First-principles data

According to r2SCAN+rVV10 shifted to the HSE06 gap, C16H12N2O5 [P-1, #2] has a refractive index at 589 nm (at 38° from b) of 1.80, a refractive index at 589 nm (at 42° from c) of 1.88 and a refractive index at 589 nm (at 27° from a) of 2.06.
At the r2SCAN+U shifted to the HSE06 gap level, BaNi2F8 [C2] shows a refractive index at 589 nm (nearly perpendicular to the ab plane) of 1.71, a refractive index at 589 nm (along b) of 1.80 and a refractive index at 589 nm (at 9° from a) of 1.84.
At the r2SCAN+rVV10 shifted to the HSE06 gap level, NaTlCuBr3 [P21/m, #11] shows a refractive index at 589 nm (at 37° from a) of 1.99, a refractive index at 589 nm (along b) of 2.02 and a refractive index at 589 nm (at 23° from c) of 2.04.
At the r2SCAN shifted to the HSE06 gap level, SrB2TeO6 [R-3] shows a refractive index at 589 nm (across c) of 2.10 and a refractive index at 589 nm (along c) of 1.95.
According to r2SCAN shifted to the HSE06 gap, Zn4Ta2O9 [Pbcn] has a refractive index at 589 nm (along a) of 2.09, a refractive index at 589 nm (along b) of 2.11 and a refractive index at 589 nm (along c) of 2.04.
At the r2SCAN+rVV10 shifted to the HSE06 gap level, BaCaZnSb2 [Cmc21] shows a refractive index at 589 nm (along a) of 4.48, a refractive index at 589 nm (along b) of 4.38 and a refractive index at 589 nm (along c) of 4.08.
According to r2SCAN+rVV10 shifted to the HSE06 gap, CsRbSrI4 [I4mm, #107] has a refractive index at 589 nm (across c) of 1.78 and a refractive index at 589 nm (along c) of 1.79.
According to r2SCAN shifted to the HSE06 gap with spin–orbit coupling, LiPbSeI [R3m, #160] has a refractive index at 589 nm (across c) of 3.23 and a refractive index at 589 nm (along c) of 3.16.
At the r2SCAN+U shifted to the HSE06 gap level, LiCaVF6 [P312] shows a refractive index at 589 nm (across c) of 1.48 and a refractive index at 589 nm (along c) of 1.47.
At the r2SCAN+rVV10 shifted to the HSE06 gap level, NH4(HBr)Br [Imm2, #44] shows a refractive index at 589 nm (along a) of 1.60, a refractive index at 589 nm (along b) of 1.60 and a refractive index at 589 nm (along c) of 1.86.
At the r2SCAN+rVV10 shifted to the HSE06 gap level, C15H7N3S2 [P21/m] shows a refractive index at 589 nm (along b) of 1.70, a refractive index at 589 nm (at 54° from c) of 2.14 and a refractive index at 589 nm (at 31° from a) of 3.05.
At the r2SCAN+rVV10 shifted to the HSE06 gap level, Tl2AsF5 [Cmcm, #63] shows a refractive index at 589 nm (along a) of 1.93, a refractive index at 589 nm (along b) of 1.85 and a refractive index at 589 nm (along c) of 1.93.
At the r2SCAN shifted to the HSE06 gap level, Ta2Ru3Ge2 [R3m, #160] shows a refractive index at 589 nm (across c) of 6.57 and a refractive index at 589 nm (along c) of 6.23.
At the r2SCAN shifted to the HSE06 gap level, K3Ho(PO4)2 [P21/m] shows a refractive index at 589 nm (at 20° from a) of 1.65, a refractive index at 589 nm (along b) of 1.65 and a refractive index at 589 nm (at 21° from c) of 1.66.
According to r2SCAN+U shifted to the HSE06 gap, Cs2RbMnF6 [I4/m, #87] has a refractive index at 589 nm (across c) of 1.53 and a refractive index at 589 nm (along c) of 1.49.
According to r2SCAN+rVV10 shifted to the HSE06 gap, ZrSiTe4 [Cmc21, #36] has a refractive index at 589 nm (along a) of 3.99, a refractive index at 589 nm (along b) of 3.85 and a refractive index at 589 nm (along c) of 4.35.
According to r2SCAN+U shifted to the HSE06 gap, Li4FeNbO6 [C2, #5] has a refractive index at 589 nm (perpendicular to the ab plane) of 2.01, a refractive index at 589 nm (nearly perpendicular to the ac plane) of 2.12 and a refractive index at 589 nm (at 3° from a) of 2.14.
According to r2SCAN shifted to the HSE06 gap, BaCdGa4O8 [Imm2, #44] has a refractive index at 589 nm (along a) of 1.86, a refractive index at 589 nm (along b) of 1.88 and a refractive index at 589 nm (along c) of 1.87.
At the r2SCAN+rVV10 shifted to the HSE06 gap level, NiAu2(NH3)2(CN)4 [C2/c, #15] shows a refractive index at 589 nm (along b) of 1.89, a refractive index at 589 nm (nearly perpendicular to the bc plane) of 2.07 and a refractive index at 589 nm (at 6° from c) of 2.80.
At the r2SCAN+rVV10 shifted to the HSE06 gap level, C19H15NOS2 [P21, #4] shows a refractive index at 589 nm (at 31° from a) of 1.78, a refractive index at 589 nm (along b) of 1.91 and a refractive index at 589 nm (at 12° from c) of 1.97.
According to r2SCAN+rVV10 shifted to the HSE06 gap, RbEuPS4 [P21/m] has a refractive index at 589 nm (at 34° from c) of 2.13, a refractive index at 589 nm (at 15° from a) of 2.24 and a refractive index at 589 nm (along b) of 2.26.
At the r2SCAN shifted to the HSE06 gap level, ScV3O9 [C2/c, #15] shows a refractive index at 589 nm (along b) of 2.02, a refractive index at 589 nm (at 20° from c) of 2.04 and a refractive index at 589 nm (at 56° from a) of 2.05.
According to r2SCAN shifted to the HSE06 gap, Cs3GdV2O8 [P-3m1, #164] has a refractive index at 589 nm (across c) of 1.89 and a refractive index at 589 nm (along c) of 1.91.
At the r2SCAN+rVV10 shifted to the HSE06 gap level, Ba2BeSb2 [Ibam, #72] shows a refractive index at 589 nm (along a) of 3.67, a refractive index at 589 nm (along b) of 3.76 and a refractive index at 589 nm (along c) of 3.67.